Calculated properties

Formula, Space group, System, Method, Remark, Result
Ni4Pb2O9F2, C2/m, -, DFT (r2SCAN), -, magnetization M 0.3 μ_B/atom
In2AlPAs2, Imm2, -, GW (G₀W₀@PBE), -, computed E_g (direct) 1.196 eV
TaGe2, I4/mmm, +1% uniaxial strain along [100], rev-vdW-DF2, -, lowest zone-center optical phonon frequency (negative if imaginary) 146.7 1/cm
ReCoGe2, P21, -, TPSS, doubtful: it includes the strain energy of another functional's geometry, formation energy from the elements -0.1 eV/atom